DFT results

(40-1)-oriented Cu1 Hf1 Zr1 surface (space group #12); r2SCAN; surface energy: 1.99 J/m^2